Simulation summary

gaseous MoCp(CO)2 (name: dicarbonyl(cyclopentadienyl)molybdenum) was studied in B2GP-PLYP-D3(BJ)//ωB97X-D3(BJ) (remark: not checked against measurements), where its vertical electron affinity equals 1.61 eV and its adiabatic electron affinity equals 1.86 eV.

gaseous Co(SiH3) (name: (silyl)cobalt) was studied in PBE0-D3(BJ)//ωB97X-D3(BJ) (remark: not checked against measurements; the double hybrid and the other functionals disagree), where its vertical electron affinity equals 0.77 eV.

gaseous O3 (name: ozone) was studied in r2SCAN-D4//ωB97X-D3(BJ) (remark: not checked against measurements), where its vertical electron affinity equals 2.01 eV and its anion vertical detachment energy equals 2.44 eV.

Within B2GP-PLYP-D3(BJ)//ωB97X-D3(BJ), gaseous CuCp(py) (name: (cyclopentadienyl)(pyridine)copper) (remark: not checked against measurements) is found to have a vertical electron affinity of 0.03 eV, an adiabatic electron affinity of 0.46 eV and an anion vertical detachment energy of 0.62 eV.

gaseous IrI (name: iridium monoiodide) was studied in PBE0-D3(BJ)//ωB97X-D3(BJ) (remark: not checked against measurements; includes a large, rough spin-orbit shift; probably a little low, as the bonds to iodine come out too short), where its vertical electron affinity equals 1.72 eV.

Within CCSD(T)//ωB97X-D3(BJ), gaseous COI2 (name: diiodooxocarbon) (remark: not checked against measurements) is found to have a vertical electron affinity of 0.91 eV, an adiabatic electron affinity of 2.39 eV and an anion vertical detachment energy of 3.40 eV.

Within B2GP-PLYP-D3(BJ)//ωB97X-D3(BJ), gaseous RhCp(SMe2) (name: (cyclopentadienyl)(dimethyl sulfide)rhodium) (remark: not checked against measurements; a ground state's spin is unsure; spin-contaminated; an electronic state is unsure) is found to have a vertical electron affinity of -0.20 eV.

gaseous NiBr(NH2) (name: amidobromonickel) was studied in CCSD(T)//ωB97X-D3(BJ) (remark: not checked against measurements), where its vertical electron affinity equals 2.26 eV, its adiabatic electron affinity equals 2.28 eV and its anion vertical detachment energy equals 2.34 eV.

gaseous BiI3 (name: bismuth triiodide) was studied in CCSD(T)//ωB97X-D3(BJ) (remark: not checked against measurements; probably a little low, as the bonds to iodine come out too short), where its vertical electron affinity equals 1.59 eV and its anion vertical detachment energy equals 3.57 eV.

gaseous TiMe2 (name: dimethyltitanium) was studied in ωB97M-V//ωB97X-D3(BJ) (remark: not checked against measurements; spin-contaminated), where its vertical electron affinity equals 0.45 eV, its adiabatic electron affinity equals 0.52 eV and its anion vertical detachment energy equals 0.51 eV.

gaseous Si(SiCl3)Cl (name: chloro(trichlorosilyl)silicon) was studied in CCSD(T)//ωB97X-D3(BJ) (remark: not checked against measurements), where its vertical electron affinity equals 1.93 eV, its adiabatic electron affinity equals 2.32 eV and its anion vertical detachment energy equals 2.62 eV.

gaseous Al(acac)2 (name: bis(acetylacetonato)aluminium) was studied in B2GP-PLYP-D3(BJ)//ωB97X-D3(BJ) (remark: not checked against measurements; spin-contaminated), where its vertical electron affinity equals 0.61 eV.

gaseous AlFCl2 (name: dichlorofluoroaluminium) was studied in ωB97M-V//ωB97X-D3(BJ) (remark: not checked against measurements), where its vertical electron affinity equals 0.06 eV, its adiabatic electron affinity equals 1.12 eV and its anion vertical detachment energy equals 2.35 eV.

gaseous SnClI2 (name: chlorodiiodotin) was studied in PBE0-D3(BJ)//ωB97X-D3(BJ) (remark: not checked against measurements; probably a little low, as the bonds to iodine come out too short), where its vertical electron affinity equals 3.12 eV and its anion vertical detachment energy equals 4.04 eV.

Within CCSD(T)//ωB97X-D3(BJ), gaseous GeF2I2 (name: difluorodiiodogermane) (remark: not checked against measurements; probably a little low, as the bonds to iodine come out too short) is found to have a vertical electron affinity of 0.99 eV and an anion vertical detachment energy of 3.24 eV.

gaseous [AlBr3]2 (name: aluminium tribromide dimer) was studied in ωB97M-V//ωB97X-D3(BJ) (remark: not checked against measurements), where its vertical electron affinity equals 0.11 eV, its adiabatic electron affinity (the anion is rearranged) equals 1.67 eV and its anion vertical detachment energy (the anion is rearranged) equals 4.46 eV.